DFT results

At the DFT (PBEsol) level, the neutral Vac(Hf) defect (site 1 of 2) in orthorhombic Hf2NbSiC4 [Pmc21, #26] (32-site supercell, all Δμ = 0 relative to the elemental phases) shows a defect formation energy of 5.6 eV.